Simulation summary

| crystal | space group | system | functional | result |
|---|---|---|---|---|
| La2InGaO6 | P21/c, No. 14 | - | SevenNet-l3i5 (machine-learned potential) | shear modulus (VRH average) 61.28 GPa; E_Hill 161.8 GPa; highest Gamma-point phonon wavenumber of the calculated cell 593.5 cm^-1; LaInO3–LaGaO3 mixing energy (Pnma endmembers as reference) 12.30 meV/atom; isotropic Poisson ratio (VRH) 0.320; isotropic aggregate V_P 5.780 km/s |
| Hf2InN | R-3m | As substituting for N, 1 in 7 | r²SCAN+SOC | average DOS within approximately ±0.4 eV of the Fermi level 0.369 states/eV per atom |
| bulk Janus 2H-MoSSe | - | isolated sheet, 1 monolayer | r²SCAN+D3(BJ) | electron band mass 0.48 m_0 |
| CsNa2F3 | Immm | (010) surface, 4.6 Å film | HSE06 | nearest-neighbor distance averaged over all atoms 2.327 Å; z_max − z_min of the slab's atomic positions 2.404 Å; shortest interatomic distance d_min 2.189 Å |